Computed values

Calculations on Co₅MnTi₆ [Immm] with r²SCAN + SOC yield a MAE/V of 0.0040 MJ/m³, an anisotropy energy E_ani of 0.0007 meV per magnetic atom and a spin magnetization of 0.28 T.